{"formula": "reaction CNH* → NH* + C* on Sc/Si-terminated ScSi(010) (axes c < a < b)", "xc": "harmonic transition-state theory on r²SCAN+rVV10//rev-vdW-DF2", "remark": "the same calculation in rev-vdW-DF2 missed its lab check on barriers; the program warned about an electronic state", "log10 of the forward rate constant in s⁻¹ (200 °C)": 0.7, "log10 of the forward rate constant in s⁻¹ (300 °C)": 2.9, "log10 of the forward rate constant in s⁻¹ (400 °C)": 4.4, "log10 of the backward rate constant in s⁻¹ (300 °C, per site at unit coverages)": 6.4}
{"formula": "bond scission of adsorbed NH2N that gives NHN* and H* on ruthenium (0001)", "xc": "harmonic transition-state theory on RPBE//rev-vdW-DF2", "log10 of the forward rate constant in s⁻¹ (200 °C)": 4.1, "log10 of the forward rate constant in s⁻¹ (300 °C)": 5.7, "log10 of the forward rate constant in s⁻¹ (400 °C)": 6.9, "log10 of the backward rate constant in s⁻¹ (300 °C, per site at unit coverages)": 4.2}
{"formula": "CH2C(CH)N + O → CHC(CH)N + OH reaction with all species adsorbed on Mo(111)", "xc": "harmonic transition-state theory on optB88-vdW//rev-vdW-DF2", "remark": "the same calculation in rev-vdW-DF2 missed its lab check on barriers", "log10 of the forward rate constant in s⁻¹ (200 °C, per site at unit coverages)": -2.6, "log10 of the forward rate constant in s⁻¹ (300 °C, per site at unit coverages)": 0.2, "log10 of the forward rate constant in s⁻¹ (400 °C, per site at unit coverages)": 2.1, "log10 of the backward rate constant in s⁻¹ (300 °C, per site at unit coverages)": 3.6}
{"formula": "the reaction Al(N(CH3)2)3* + NiCl2* → Al(N(CH3)2)3Cl* + NiCl* on Al/Ni-terminated NiAl(110)", "xc": "harmonic transition-state theory on r²SCAN+rVV10//rev-vdW-DF2", "remark": "the same calculation in rev-vdW-DF2 missed its lab check on barriers; only an estimate, as no saddle converged", "log10 of the forward rate constant in s⁻¹ (200 °C, per site at unit coverages)": -0.4, "log10 of the forward rate constant in s⁻¹ (300 °C, per site at unit coverages)": 1.6, "log10 of the forward rate constant in s⁻¹ (400 °C, per site at unit coverages)": 3.1, "log10 of the backward rate constant in s⁻¹ (300 °C, per site at unit coverages)": 7.2}